Simulation summary

1. ordered Mg0.75Cd0.25Te (space group No. 215), C substitutional on Mg (C_Mg), chemically ordered alloy: r2SCAN+rVV10 distance from the C atom to its nearest neighbour, Mg (charge -2) 2.18 Å, displacement of the C atom from the lattice site (charge -2) 2.13 Å, distance from the C atom to its nearest neighbour, Mg (charge -3) 2.05 Å, displacement of the C atom from the lattice site (charge -3) 2.74 Å